Simulation summary

* ferroelectric orthorhombic hafnium oxide, defect pair of F substituting for O and a H interstitial defect, charge -1, spin 1/2, on the O site with 3 Hf at a mean 2.10 Å, about C1 symmetry, nucleus: O with 3 Hf at 2.04 to 2.14 Å and 1 H at 2.31 Å, 2.14 Å from the atom with the most spin: HSE06 (remark: this charge is never the stable one; the electron may be partly the host's own) PAW-sphere p spin population of the atom 0.020 electrons
* near-interface oxygen vacancy in a-Al2O3/a-SiO2, 3.2 Å into the amorphous Al2O3 from interface 2, at a site bonded to 3 Al, Fermi level at the VBM of amorphous Al2O3, against O2 molecules: r2SCAN (remark: one site in one model; not converged with the cell's size; an unsure charge correction; a lower structure may be missing; not checked against measurements) defect formation energy in charge state +2 0.85 eV
* reaction Ti(CH3CH(CH3)O)* → Ti(CH3CH(CH2)O)* + H* on Si/Ti-terminated Ti5Si3(0001): RPBE//rev-vdW-DF2 (remark: the program warned about an electronic state) activation energy (E_a) relative to the adsorbed reactant state 0.95 eV
* alpha-Al2O3 [R-3c], La on Al's site next to La on Al's site, charge -1, spin 1/2, about C1 symmetry, nucleus: Al with 6 O at 1.79 to 2.08 Å, 2.98 Å from the atom with the most spin: PBEsol on HSE06 geometries quadrupole coupling constant C_Q(²⁷Al) 5.93 MHz, atomic spin population (Voronoi partitioning) 0.034 electrons